First-principles data

C dangling bond with three Si back-bonds and added CH3 near the SiO2 interface on the polar faces of 4H-SiC, interface 2 (SiO2 on the carbon face, (000-1), of 4H-SiC), 0.9 Å into the 4H-SiC; HSE06 (remark: one site in one model; the site was built around H, so may be tight; a lower structure may be missing; its depth differs with its charge; not checked against measurements); passivation reaction energy (negative if exothermic) exchanging atoms with graphite and H2 molecules (Fermi level at mid-gap of 4H-SiC) -1.24 eV; energy of passivation by CH4 with release of 1/2 H2 (exothermic if negative), Fermi level at mid-gap of 4H-SiC 0.14 eV